crystal & space group & system & theory & remark & ¹⁸³W anisotropic HFCC (A∥ − A_iso)/2 [MHz] \\
\hline
hafnium zirconium oxide HfZrO₄ & Pc, No. 7 & W(Hf)–C(O) center, polar orthorhombic phase, Hf and Zr in alternate (001) planes, charge -1, spin 1/2, on the O site with 1 Hf and 2 Zr at a mean 2.11 Å, about C1 symmetry, nucleus: W with 1 C at 1.79 Å and 5 O at 2.02 to 2.35 Å, part of the defect and with the most spin & PBEsol on HSE06 geometries & transition-metal guests' couplings missed their lab check; the orbital term is left out, and may be large; the isotropic part lacks core polarization & -27.2 \\
indium gallium zinc oxide InGaZnO₄ & P2/m, No. 10 & W(In)–Li(Zn) center, Ga and Zn ordered in rows, charge +1, spin 1/2, on the In site with 6 O at a mean 2.19 Å, about C1 symmetry, nucleus: W with 6 O at 1.85 to 2.08 Å, part of the defect and with the most spin & HSE06 & transition-metal guests' couplings missed their lab check; sensitive to the k-mesh; the orbital term is left out, and may be large; the isotropic part lacks core polarization; in a test radical the isotropic part was over 25% off the all-electron value & -33.7 \\